An H atom (of a hydroxyl; nearest O at 0.969 and 2.64 Å; its O has Zn at 1.95 Å (which has 4 O), Zn at 2.07 Å (4 O), In at 2.35 Å (6 O)) at interstitial H (charge +1; as a hydroxyl; nearest metals Zn at 2.4 Å, Zn at 2.5 Å, In at 2.7 Å, Ga at 3.5 Å and In at 3.6 Å) in low-density non-crystalline InGaZnO4 (mass density 5.24 g/cm³) was studied in r²SCAN (remark: such values missed their lab check, which had only other elements; a learned potential made the glass), where its quadrupole coupling C_Q of ²H equals 0.295 MHz and its field-gradient asymmetry η equals 0.02.